## CaZnAsCl (R-3m)
r²SCAN+rVV10 results
mean Bader basin volume (Ca): 13.6 Å³
mean Bader basin volume (Zn): 14.8 Å³
mean Bader basin volume (As): 29.5 Å³
mean Bader basin volume (Cl): 33.7 Å³

## TiHf3N4 (Pm-3m)
DFT (r2SCAN) results
states at the Fermi level per eV per atom of its element (Hf 5d): 0.38
states at the Fermi level per eV per atom of its element (Ti 3d): 1.14
states at the Fermi level per eV per atom of its element (N 2p): 0.10

## TiNiRb2S4 (P-1)
r²SCAN+rVV10 results
energy above hull: 31 meV/atom
cohesive energy: 4.28 eV/atom
density: 3.10 g/cm³

## LaBa3Se4 (Cmmm)
r²SCAN+rVV10 results
interband ε2 (0.5 eV): 0.34
interband ε2 (0.75 eV): 1.2
interband ε2 (1 eV): 0.46
interband ε2 (1.25 eV): 1.0
interband ε2 (1.5 eV): 1.0
interband ε2 (2 eV): 0.29

## PdLa4LiO8 (Cmmm)
r²SCAN shifted to the HSE06 gap results
refractive index at 589 nm (along a): 1.71
refractive index at 589 nm (along b): 2.03
refractive index at 589 nm (along c): 1.56

## Na2S2O7 (P-1)
DFT (r2SCAN) results
mean Bader charge (Na): 0.91 e
mean Bader charge (S): 3.99 e
mean Bader charge (O): -1.40 e

## RhYSi (P21/c)
DFT (r2SCAN) results
mean Bader charge (Y): 1.72 e
mean Bader charge (Rh): -1.47 e
mean Bader charge (Si): -0.26 e

## CrMn3S8 (R-3m)
r²SCAN+rVV10 results
remark: metallic, and in good metals electrons carry most of the heat
bulk over shear modulus: 1.93
longitudinal sound speed: 4.11 km/s
transverse sound speed: 2.27 km/s
mean sound speed: 2.53 km/s
Debye temperature: 286 K
minimum lattice thermal conductivity: 0.69 W/(m K)